Simulation summary

Formula & System & Functional & Remark & Segregation energy from its most stable site in bulk Mo (negative if bound) (most stable site) [eV] \\
\hline
symmetric [1$\bar{1}$0] tilt boundary Σ19 (116) with Sn solute in its core in body-centred cubic Mo & 1.63 solute atoms per nm² & r2SCAN meta-GGA & this method missed its lab check & -1.16 \\